Calculated properties

crystal  space group  functional  ΔEf [eV atom⁻¹]
FeSbTe  P21/c  r2SCAN  0.02
Nb2TaC3  C2/m, no. 12  r2SCAN  -0.66
Sn5AlCa  P3, no. 143  r2SCAN  -0.19
V3Cu4O8  R3, no. 146  r2SCAN+U  -1.65
MoCuO3  R-3m, no. 166  r2SCAN+U+rVV10  -1.38
MnAlSi  Fdd2  r2SCAN  -0.26
Th2AsON  P3m1  r2SCAN+rVV10  -2.57
Ni3CoMgCa  R3m, no. 160  PBEsol  -0.10
MnAlTaO6  P42nm  HSE06  -2.54
FeCrTe5  Cmcm  r2SCAN+rVV10  0.06
BeNi2Si  P21, no. 4  r2SCAN  -0.52
MoTi2Te4  C2/m, no. 12  r2SCAN  -0.58
HfMn4Si3  Cmcm  r2SCAN  -0.47
Y5C3P  P63/mmc, no. 194  r2SCAN  -0.53
Zr3LaN5  C2/m, no. 12  r2SCAN  -1.80
Ti3GaN4  R3m, no. 160  r2SCAN  -1.51
RuMnO4  P21/c, no. 14  r2SCAN+U  -1.57
BiAuW5  P3m1, no. 156  r2SCAN  0.06
V2MoO5  C2/c  r2SCAN+U  -2.32
MnWNb2  Fm-3m, no. 225  revTPSS  -0.02
CuLaSrN2  Cmce, no. 64  r2SCAN  -0.96
Fe2Zn3SiS8  P21, no. 4  r2SCAN  -0.74
W2In2O5  P21/c, no. 14  r2SCAN  -1.71
SbB2CO6  P1, no. 1  r2SCAN+rVV10  -1.90